compound; system; functional; remark; result
bare monoclinic HfO2(-111); N atom (bonded to N and O) of intact adsorbed N2O, coverage 0.76 per nm²; r²SCAN ΔSCF on r²SCAN+rVV10 geometries; "its lab check passed, but had no case like this; less sure, as electrons probably drifted into a level that the hole pulls down"; core-level N 1s binding energy (from the vacuum level of the adsorbate-free surface, calibrated to one measured line) 411.08 eV
low-density non-crystalline InGaZnO₄ (mass density 5.53 g/cm³); "O atom (bonded to 2 Ga and 1 Zn; 2.95 Å from the defect) at an O vacancy (charge +2; the missing O was bonded to 1 In, 2 Ga and 1 Zn; nearest metals Ga at 2.1 Å, Ga at 2.2 Å, In at 2.5 Å, Zn at 2.8 Å and Ga at 3.7 Å)"; r²SCAN; "not checked against measurements; a learned potential made the glass; without the cell's charged background, about 0.2 eV higher per unit of positive charge; with the core hole its sign may differ"; "initial-state O 1s binding-energy shift (relative to its element's mean in the defect-free film) 0.44 eV; initial-state O 1s binding-energy shift (relative to the same atom without the defect) 0.15 eV"
wurtzite GaN with Sc on 8.33% of the cation sites; (0001) film at +1% biaxial strain, one quasi-random Ga44Sc4N48 cell; r²SCAN; the same calculation in r2SCAN+rVV10 missed its lab check; "optical permittivity perpendicular to c 5.56; optical permittivity along c 5.66"
breakdown of Al(C₂H₅)₃I already adsorbed on Al-terminated θ-CuAl₂(001) into co-products Al(C₂H₅)₂I* and C₂H₅*; -; harmonic transition-state theory on r²SCAN+rVV10//rev-vdW-DF2; "the same calculation in rev-vdW-DF2 missed its lab check on barriers; the saddle is mainly another motion than the bond's breaking"; "log10 of the forward rate constant in s⁻¹ (200 °C) 7.2; log10 of the forward rate constant in s⁻¹ (300 °C) 8.1; log10 of the forward rate constant in s⁻¹ (400 °C) 8.7; log10 of the backward rate constant in s⁻¹ (300 °C, per site at unit coverages) 3.4"
gas-phase ion-pair formation e⁻ + BCl2(NHtBu) → BCl2⁻ + NHtBu⁺ (rearranged) + e⁻; -; PBE0-D3(BJ)//ωB97X-D3(BJ); not checked against measurements; thermochemical threshold energy at 0 K 9.18 eV
amorphous In-Ga-Zn-O (In:Ga:Zn = 3:1:1); "O atom (bonded to 3 In; 2.27 Å from the defect) at an O vacancy (charge +2; the missing O was bonded to 2 In, 1 Ga and 1 Zn; nearest metals Zn at 2.1 Å, In at 2.4 Å, Ga at 2.5 Å, In at 2.7 Å and Zn at 3.3 Å)"; r²SCAN; "such values missed their lab check; a learned potential made the glass; includes a lasting rearrangement of the glass"; "quadrupole coupling C_Q of ¹⁷O -4.51 MHz; field-gradient asymmetry η 0.81"
a-SiO₂ (4.1 OH/nm²); "band of the bend of CH bonded to two C (the 4th highest in wavenumber of 6 such; 2 modes per cell) at the reacting site after the step O-H* + SiPh(OMe)3 → O-SiPh(OMe)2* + MeOH, 1.5 nm² per periodic cell"; GGA-PBEsol; "not checked against measurements; one small patch, and a learned potential made the glass; the product may have lower forms; rough, from few k-points"; infrared intensity (per cell, summed over both in-plane directions) 3.6 km/mol
bare (110)-oriented molybdenum surface; "surface Mo atom (bonded to 10 Mo, and to C of the adsorbate; level with the adsorbate-free surface's top heavy atom; one of 2 alike) beside intact adsorbed PhSH, θ = 0.89 nm⁻²"; r²SCAN ΔSCF on r²SCAN+rVV10 geometries; "its lab check passed, but had no case like this; at best metastable, as a reacted form is lower"; "core-level Mo 3d5/2 binding energy (from the Fermi level, calibrated to one measured line) 227.70 eV; core-level Mo 3d5/2 binding-energy shift (relative to the substrate's own line) -0.19 eV; initial-state part of the Mo 3d5/2 shift (relative to the substrate's own line) -0.08 eV; final-state (screening) part of the Mo 3d5/2 shift (relative to the substrate's own line) -0.11 eV"